Calculated properties

Formula  Space group  Case  Theory  Remark  Result
RuO4 on Ir(111) precovered with 0.25 ML O in fcc sites, (2×2) cell  -  adsorbed as the whole molecule, 0.98 per square nanometre  rev-vdW-DF2  not checked against measurements; a bond of the surface opens  energy of adsorption, negative when adsorption is favorable -2.00 eV
4H-SiC  P63mc  H interstitial, ground-state configuration along the migration path  r²SCAN  a rival form or path lies close; not checked against measurements  relaxation volume of the defect with charge +1, electron chemical potential at the VBM 2.1 Å3; ΔV_rel (q = +1, EF = EC) 2.5 Å3
Al(CH3)F* dissociation into AlF* and CH3* on Mo(111)  -  -  harmonic transition-state theory on optB88-vdW//rev-vdW-DF2  the same calculation in rev-vdW-DF2 missed its lab check on barriers  200 °C forward rate constant, log10(k/s⁻¹) 9.1; 300 °C forward rate constant, log10(k/s⁻¹) 10.0; 400 °C forward rate constant, log10(k/s⁻¹) 10.5; base-10 logarithm of the per-site reverse rate constant in s⁻¹ at 300 °C and unit coverages 9.9
gas-phase negative ion formation via e⁻ + Mg(SiH3)Cl → Mg(SiH3)⁻ + Cl  -  -  CCSD(T)//ωB97X-D3(BJ)  not checked against measurements  minimum energy thermochemically required for the reaction at 0 K 3.56 eV
Ga2 Ni1 Y1  Cmcm  r2SCAN-optimized geometry with lattice parameters a < c < b  LAK + Boltzmann transport with a constant relaxation time  the same calculation in r2SCAN missed its lab check on Hall coefficients for a constant mean free path; so anisotropic that a polycrystal's value can lie far from the mean  295 K ordinary Hall coeff. (low field, B along a, − for electrons, + for holes) 0.799 ×10⁻¹⁰ m³/C; 295 K ordinary Hall coeff. (low field, B along b, − for electrons, + for holes) 2.96 ×10⁻¹⁰ m³/C; low-field ordinary RH (295 K, H ∥ c) 3.79 ×10⁻¹⁰ m³/C; directionally averaged low-field Hall coefficient R0 at T = 295 K 2.52 ×10⁻¹⁰ m³/C
layered hexagonal (held flat) Al0.67Sc0.33N with Mg on 2.08% of the cation sites and O on 2.08% of the anion sites  -  stress-free, one quasi-random Al31Sc16MgN47O cell  GGA-PBEsol  not checked against measurements  cell parameter a 3.438 Å; unit-cell edge c 4.273 Å
a-InGaZnO (In:Ga:Zn = 1:3:6)  -  O atom (neighbours Ga at 1.87 Å (which has 3 O), Zn at 1.99 Å (4 O), Zn at 2.07 Å (4 O), In at 2.50 Å (6 O); 1.61 Å from the defect) at an O vacancy (charge +1; the missing O was bonded to 2 Ga and 1 Zn; nearest metals Ga at 1.1 Å, Ga at 2.1 Å, Zn at 2.4 Å, Zn at 3.1 Å and Zn at 3.6 Å)  LAK on r2SCAN geometries  a learned potential made the glass; this form is never the stable one in HSE06  s-projected atomic spin population (PAW sphere) 0.005 electrons; p contribution to the atom's net spin in its projector augmented-wave (PAW) sphere 0.086 electrons
low-density non-crystalline InGaZnO4 (mass density 5.24 g/cm³)  -  Ga atom (neighbours O at 1.84, 1.86, 1.87 and 1.89 Å; nearest metal Ga at 3.07 Å; 6.39 Å from the defect) at an O vacancy holding one H (charge 0; as H on metal; the missing O was bonded to 1 In and 2 Zn; nearest metals Zn at 1.9 Å, In at 2.4 Å, Zn at 2.9 Å, Ga at 3.1 Å and Ga at 3.4 Å)  HSE06 on r2SCAN geometries  not checked against measurements; a learned potential made the glass; the structure isn't a minimum in HSE06; this method's Ga and In couplings were 30 to 70% too small in two measured radicals; the isotropic part lacks core polarization; this form is never the stable one in HSE06  isotropic hyperfine parameter for ⁶⁹Ga 32.2 MHz; ⁶⁹Ga principal hyperfine coupling (smallest in magnitude) 30.6 MHz; ⁶⁹Ga HFC tensor principal value of intermediate magnitude 31.1 MHz; largest-magnitude ⁶⁹Ga A-tensor principal component 34.8 MHz
Al  Fm-3m  substitutional Pt on the Al site at the 1/2⟨110⟩ edge dislocation, slip vector 1/2⟨110⟩ on (111), line sense along ⟨112⟩, one defect per 9.8 Å of dislocation length  RPBE on PBEsol geometries  the same calculation in r2SCAN missed its lab check  defect–dislocation interaction energy, with attraction counted as positive 0.24 eV
fcc Rh Σ3(112)[1-10] symmetrical tilt grain boundary with W solute  -  A = 0.71 nm² per solute  r²SCAN  not checked against measurements  E_seg^FS (substitutional site in bulk Rh → most stable site on either fracture surface, negative = bound) -0.23 eV
initially bare Cu(111), after adding 9.1 Cl per nm²  -  one impact of a neutral 25 eV Ar atom, incident along the normal, on a line that passes 0.30 Å from Cu 0.5 Å below the top and 1.30 Å from Cu 2.5 Å below the top, slab at 0 K, depths below the host's highest atom, negative above it  r2SCAN molecular dynamics  one trajectory, not a mean  projectile dNN (t = 1.2 fs) 3.72 Å; projectile dNN (t = 7.1 fs) 3.37 Å; projectile dNN (t = 13 fs) 2.96 Å; projectile dNN (t = 19 fs) 2.31 Å; projectile dNN (t = 25.1 fs) 1.68 Å; projectile dNN (t = 30.8 fs) 1.39 Å
gas-phase EI fragmentation pathway GeCl3Br + e⁻ → GeCl3 + Br⁺ + 2e⁻  -  -  PBE0-D3(BJ)//ωB97X-D3(BJ)  not checked against measurements  minimum energy thermochemically required for the reaction at 0 K 14.90 eV